We ran r²SCAN-D4/SMD//B3LYP-D4 on Si–Br bond scission by HF2⁻(aq) in the SiH(SiH3)2–Br cluster representing a halogen-etched Si surface (3 further explicit waters, etchant at 1 mol/L, associative path) (remark: this method missed its lab check; the change with temperature is unreliable) and found that its log10(k_Eyring/s⁻¹) per bond at 80 °C with 1 mol/L etchant is 3.5.

We ran LDA on Sn-substituted HfO2 (monoclinic, P21/c) with a Sn cation fraction of 3.12% (stress-free, one quasi-random Hf31SnO64 cell) (remark: not checked against measurements) and found that its average high-frequency dielectric constant ε_∞ is 4.98.

We ran optB88-vdW//r²SCAN+rVV10 on the reaction Mo(NtBu)2(NMe2)2 → Mo(NtBu)2(NMe2)* + NMe2* (Mo(NtBu)2(NMe2)2 = bis(tert-butylimido)bis(dimethylamido)molybdenum) at a full inhibitor layer of ethanol (bound by EtOH → C2H5O* + ½ H2; 6.7 per nm²) on pristine W(110) (1.48 nm² cell) (remark: not checked against measurements; a higher saddle may lie on the way; an unconfirmed saddle; the inhibitors move aside, over an unknown barrier) and found that its E_TS relative to the separated reactants is 3.19 eV, its activation energy E_a referenced to the adsorbed state is 4.26 eV and its inhibitor-induced shift in transition-state energy (inhibited minus uninhibited surface, each at its best site) is 7.98 eV.

When an In atom (bonded to 5 O; 3.52 Å from the defect) at an O vacancy (charge +2; the missing O was bonded to 3 In; nearest metals In at 2.6 Å, In at 2.6 Å, In at 2.7 Å, In at 3.1 Å and In at 3.5 Å) in amorphous phase of In-Ga-Zn-O with 3:1:1 cation stoichiometry is calculated with LAK on r²SCAN geometries (remark: such values missed their lab check, which had only other elements; a learned potential made the glass), the QCC C_Q for In-115 is -166 MHz.

We ran rev-vdW-DF2 on MoOBr(ads) → MoBr(ads) + O(ads) on Si-terminated tetragonal MoSi2(112) (remark: this method puts whole depositions too far uphill) and found that its reaction energy at infinite separation of the adsorbed species is -0.05 eV.

When N on O's site in amorphous In-Ga oxide (In:Ga = 1:2) (at an O site originally bonded to Ga at 1.82 Å, In at 2.10 Å, In at 2.21 Å) is calculated with HISS (remark: a learned potential made the glass; not checked against measurements, and a related check on crystals missed; a single hole may be bound too weakly; one site in one model), the effective electron–electron correlation energy U is 1.01 eV.

When the band of the antisymmetric Si-O stretch of OH bonded to Si (mixed with the bend of OH bonded to Si; motion of the slab's own bonds; one mode per cell) at the reacting site after the step O-H* + SiMe3Cl → O-SiMe3* + HCl on a-SiO2 with 4.1 surface OH sites per nm² (1.5 nm² cell) is calculated with PBEsol (remark: not checked against measurements; one small patch, and a learned potential made the glass; the product may have lower forms; rough, from few k-points), the absolute IR intensity A per cell (E ∥ surface, both directions summed) is 180 km/mol.

When a Zn atom (bonded to 3 O and 1 H; to 5 O without the defect; 1.67 Å from the defect) at an O vacancy holding one H (charge +1; as H on metal; the missing O was bonded to 1 Ga and 2 Zn; nearest metals Zn at 1.7 Å, Zn at 1.8 Å, Ga at 2.6 Å, Zn at 3.1 Å and Ga at 3.2 Å) in amorphous phase of In-Ga-Zn-O with 1:1:2 cation stoichiometry is calculated with HSE06 on r²SCAN geometries (remark: such values missed their lab check; a learned potential made the glass), the ⁶⁷Zn C_Q is 16.0 MHz.

When the reaction C2H5S* → C2H4 + SH* at a full inhibitor layer of diethyl sulfide (bound by Et2S → C2H5S* + C2H5*; 2.6 per nm²) on pristine Mo(110) (1.54 nm² cell) is calculated with r²SCAN+rVV10 (remark: the reference surface relaxed to a lower form; the saddle may be that of another motion), the TS imaginary frequency (lower bound) is 856 cm^-1.

We ran scalar-relativistic ωB97M-V on the isolated neutral Cr–Rh diatomic system (lowest electronic state found, head-on collision, by centre-of-mass energy) (remark: not checked against measurements) and found that its internuclear separation at closest approach for E = 1 eV is 1.681 Å, its internuclear separation at closest approach for E = 3 eV is 1.587 Å, its internuclear separation at closest approach for E = 10 eV is 1.420 Å, its internuclear separation at closest approach for E = 30 eV is 1.234 Å, its internuclear separation at closest approach for E = 100 eV is 1.010 Å and its internuclear separation at closest approach for E = 300 eV is 0.802 Å.

When an Al atom (bonded to 2 C and Cl, and to 3 Cu of the surface) of intact adsorbed AlMe2Cl on bare Cu(111) surface (coverage 1.14 per nm²) is calculated with r²SCAN+rVV10, the length of the Al–C bond is 1.97 Å, the length of the Al–Cl bond is 2.28 Å, the closest Al–Cu contact distance to the surface is 2.63 Å, the longest Al–Cu(surf) bond length is 2.80 Å and the z − z(top heavy atom of the adsorbate-free surface) is 2.3 Å.

When a zirconium-for-hafnium substitution in monoclinic HfO2 (space group P2_1/c, #14) (net spin 0 μB at charge 0 and 1 μB at charge -1) is calculated with DD-r²SCAN, the (1-/0) thermodynamic transition level above the valence band edge is 6.09 eV and the (1-/0) thermodynamic transition level below the conduction band edge is 0.49 eV.

We ran ωB97M-V without VV10//ωB97X-D3(BJ) on gaseous BiOF (name: fluorooxobismuth) and found that its total dipole moment is 5.23 D.

When monolayer WS2 with an adsorbed Ti_3 cluster (unreacted with the surface) is calculated with rev-vdW-DF2 (remark: the same calculation in r2SCAN+rVV10 missed its lab check; rests on an intact structure that is metastable against reacting with the surface), the energy of the heaped or upright form less the flat-lying form is 2.95 eV.

We ran r²SCAN ΔSCF on r²SCAN+rVV10 geometries on a surface Zr atom (bonded to 6 O, and to O of the adsorbate; 1.2 Å below the adsorbate-free surface's top heavy atom) beside reacted EtCOOH (split into C3H5O2 (on Zr) and H (on O)) on hydroxylated monoclinic ZrO2 (-111) facet with 4.5 μ-OH groups per nm² (coverage 0.75 per nm²) (remark: its lab check passed, but had no case like this; other products may be lower; less sure for a transition metal in a compound) and found that its E_B(Zr 3d5/2) − E_B(substrate Zr 3d5/2) is 0.32 eV, its initial-state term of ΔE_B(Zr 3d5/2) relative to the substrate line is 0.23 eV and its relaxation contribution to the Zr 3d5/2 chemical shift with respect to the substrate peak is 0.09 eV.

We ran ωB97M-V//ωB97X-D3(BJ) on the protonolysis reaction MoO2I2(g) + HCOOH(g) → MoO2(HCOO)I(g) + HI(g) (remark: this method missed its lab check on transition metals' reaction enthalpies) and found that its 298 K reaction enthalpy is 19.2 kJ mol⁻¹, its ΔG_rxn (100 °C, 1 bar) is 27.3 kJ mol⁻¹, its ΔG_rxn (200 °C, 1 bar) is 29.4 kJ mol⁻¹, its ΔG_rxn (300 °C, 1 bar) is 31.3 kJ mol⁻¹ and its ΔG_rxn (400 °C, 1 bar) is 33.1 kJ mol⁻¹.